First-principles data

Isopropoxodimethylaluminium adsorbed on a full inhibitor layer of aniline (bound by aniline → C6H6N* + ½ H2; 1.9 per nm²), less one molecule per cell, on bare Ru(0001) (1.57 nm² cell) was studied in transition-state theory on r2SCAN+rVV10 (remark: not checked against measurements; with estimated vibrations), where its activation energy of non-dissociative desorption at 250 °C (Arrhenius) equals 2.49 eV, its log10 of the prefactor of molecular desorption in s⁻¹ at 250 °C equals 19.6, its log10 of the molecular desorption rate constant in s⁻¹ at 150 °C equals -10.1, its log10 of the molecular desorption rate constant in s⁻¹ at 250 °C equals -4.4 and its log10 of the molecular desorption rate constant in s⁻¹ at 350 °C equals -0.5.
HCOOH adsorbed on amorphous Si3N4 film surface with NH2 and NH site densities of 4.3 and 4.3 nm⁻², respectively (cell footprint 1.16 nm²) was studied in transition-state theory on r2SCAN+rVV10 (remark: not checked against measurements; one patch of a glass that a learned potential made; the slab has a lower form), where its activation energy of non-dissociative desorption at 250 °C (Arrhenius) equals 0.96 eV, its log10 of the prefactor of molecular desorption in s⁻¹ at 250 °C equals 17.5, its log10 of the molecular desorption rate constant in s⁻¹ at 150 °C equals 6.1, its log10 of the molecular desorption rate constant in s⁻¹ at 250 °C equals 8.3, its log10 of the molecular desorption rate constant in s⁻¹ at 350 °C equals 9.7 and its log10 of the molecular desorption rate constant in s⁻¹ at 450 °C equals 10.8.
Within transition-state theory on r2SCAN+rVV10, bis(ethylcyclopentadienyl)ruthenium adsorbed on a full inhibitor layer of bis(dimethylamino)dimethylsilane (bound by SiMe2(NMe2)2 + H* → SiC4H12N* + C2H7N; 2.1 per nm²), less one molecule per cell, on amorphous SiO2 with 4.1 OH per nm² (1.45 nm² cell) (remark: not checked against measurements; one patch of a glass that a learned potential made; the reference layer relaxed to a lower form; the slab has a lower form; with estimated vibrations) is found to have an activation energy of non-dissociative desorption at 250 °C (Arrhenius) of 0.86 eV, a log10 of the prefactor of molecular desorption in s⁻¹ at 250 °C of 18.2, a log10 of the molecular desorption rate constant in s⁻¹ at 150 °C of 7.9, a log10 of the molecular desorption rate constant in s⁻¹ at 250 °C of 9.9 and a log10 of the molecular desorption rate constant in s⁻¹ at 350 °C of 11.3.
Tetrakis(dimethylamido)hafnium adsorbed on a full inhibitor layer of (diethylamino)trimethylsilane (bound by SiMe3(NEt2) + H* → SiC3H9* + C4H11N; 2.5 per nm²), less one molecule per cell, on amorphous HfO2 with 6.7 OH per nm² (1.19 nm² cell) was studied in transition-state theory on r2SCAN+rVV10 (remark: not checked against measurements; one patch of a glass that a learned potential made; with estimated vibrations), where its activation energy of non-dissociative desorption at 250 °C (Arrhenius) equals 0.93 eV, its log10 of the prefactor of molecular desorption in s⁻¹ at 250 °C equals 19.1, its log10 of the molecular desorption rate constant in s⁻¹ at 150 °C equals 8.0, its log10 of the molecular desorption rate constant in s⁻¹ at 250 °C equals 10.2 and its log10 of the molecular desorption rate constant in s⁻¹ at 350 °C equals 11.6.
Within transition-state theory on optB88-vdW//r2SCAN+rVV10, MoCl5 adsorbed on a full inhibitor layer of diethyl disulfide (bound by Et2S2 → 2 C2H5S*; 2.7 per nm²) on clean (110) surface of tungsten (cell footprint 1.48 nm²) (remark: not checked against measurements; the inhibitors move aside, over an unknown barrier; with estimated vibrations) is found to have an activation energy of non-dissociative desorption at 400 °C (Arrhenius) of 3.50 eV, a log10 of the molecular desorption rate constant in s⁻¹ at 250 °C of -15.1, a log10 of the molecular desorption rate constant in s⁻¹ at 400 °C of -7.6 and a log10 of the molecular desorption rate constant in s⁻¹ at 550 °C of -2.8.
Within transition-state theory on r2SCAN+rVV10, pentakis(dimethylamido)tantalum adsorbed on a-Al2O3 slab with 7.2 surface OH per nm² (cell footprint 1.11 nm²) (remark: not checked against measurements; crowded by its periodic images; includes a rearrangement of the surface; one patch of a glass that a learned potential made; the slab has a lower form) is found to have an activation energy of non-dissociative desorption at 250 °C (Arrhenius) of 1.52 eV, a log10 of the prefactor of molecular desorption in s⁻¹ at 250 °C of 22.2, a log10 of the molecular desorption rate constant in s⁻¹ at 150 °C of 4.0, a log10 of the molecular desorption rate constant in s⁻¹ at 250 °C of 7.5, a log10 of the molecular desorption rate constant in s⁻¹ at 350 °C of 9.9 and a log10 of the molecular desorption rate constant in s⁻¹ at 450 °C of 11.6.